a Si vacancy near the interface of SiO2 on 4H-SiC(11-20) (distance to interface 2: 5.3 Å, within 4H-SiC, site coordination: 4 C) was studied in hybrid DFT (HSE06) (remark: one site in one model; one charge is only metastable; this method missed its lab check), where its vertical transition level for charge -3 to -4 above the VBM of 4H-SiC equals 3.74 eV, its lattice relaxation energy following the vertical -3 → -4 transition equals 0.43 eV, its vertical transition level for charge -4 to -3 above the VBM of 4H-SiC equals 2.92 eV, its lattice relaxation energy following the vertical -4 → -3 transition equals 0.39 eV and its mass-weighted distortion ΔQ (-3/-4) equals 0.9 amu^½ Å.